r²SCAN+rVV10 run on In2Se3-tet/HfNI vdW heterojunction finished: interlayer adhesion energy = 13.5 meV/Å², interfacial distance = 3.67 Å, interface dipole = 0.0727 eV
r²SCAN+rVV10 run on Pm-3m HfRu(110) on R-3m RbLuO2(0001) finished: minimum interfacial distance = 3.71 Å, interface dipole = 3.01 eV
r²SCAN+rVV10 with HSE06 band edges run on ZnF₂(110) (P4₂/mnm) covered by TiS₃(101̄) (P2₁/m) finished: valence band offset (TiS₃ relative to ZnF₂) = 4.84 eV, conduction band offset (TiS₃ relative to ZnF₂) = -0.223 eV
DFT (r2SCAN) run on YFe4Si2 (Pnnm), no spin finished: volume per atom = 12.9 Å³/atom